Computed values

Bi₂Ni₄Hf₃Sb₂ (I4̄2m, No. 121) / r2SCAN / K/μ 1.75 / v_l 4.37 km s⁻¹ / transverse sound velocity 2.49 km s⁻¹ / average sound velocity 2.77 km s⁻¹ / Debye temperature 301 K / minimum lattice thermal conductivity 0.69 W/mK
TiCu₂Se₃ (C2/m, No. 12) / r2SCAN / average Cu Bader charge 0.35 e / average Ti Bader charge 1.66 e / average Se Bader charge -0.78 e